First-principles data

At the HSE06 on r²SCAN+rVV10 geometries level, the 180° DW on (100) in o-Hf₀.₅Zr₀.₅O₂ (Pca21) (with the tetragonal pattern reversed and the polar layers in register, cations ordered in planes that alternate along c, at -1% biaxial strain across the polar axis) (remark: not checked against measurements; the cell's two walls differ) shows a wall energy of 266 mJ/m² and a barrier for the whole wall to move one step (with oxygen crossing the cation plane) of 38.6 mJ/m².

At the DFT (PBEsol) level, the 180° DW on (100) in o-HfO₂ (Pca21) (tetragonal motif and polar-layer registry both preserved, strains εaa = +1.5% and εbb = 0% transverse to the polarization) (remark: not checked against measurements) shows a wall energy of 238.2 mJ/m², a barrier for the whole wall to move one step (with oxygen staying in its cation tetrahedron) of 126.6 mJ/m² and a change in polarization across the wall (with oxygen staying in its cation tetrahedron) of 102.9 μC/cm².

At the LDA on r²SCAN+rVV10 geometries level, the (101̄0) 180° domain wall in wurtzite AlN (zigzag polarity inversion boundary (IDB*)) (remark: not checked against measurements) shows a wall energy of 265.7 mJ/m² and a barrier for the whole wall to move one step of 517.7 mJ/m².

At the DFT (PBEsol) level, the 180° DW on (100) in o-ZrO₂ (Pca21) (with the tetragonal pattern reversed and the polar layers in register, strained across the polar axis by -1.5% along a and 0% along b) (remark: not checked against measurements) shows a wall energy of 203.5 mJ/m², a barrier for the whole wall to move one step (with oxygen crossing the cation plane) of 31.6 mJ/m² and a change in polarization across the wall (with oxygen crossing the cation plane) of 132.0 μC/cm².